Ta (Im-3m), Ge on Ta's site at the 1/2⟨111⟩ screw dislocation, dislocation with b = 1/2⟨111⟩ lying along ⟨111⟩, defect–image distance 8.5 Å along the line; GGA-PBEsol; bulk value of the shortest Ge bond length: 2.83 Å; Löwdin partial charge of Ge in bulk material: -0.45 e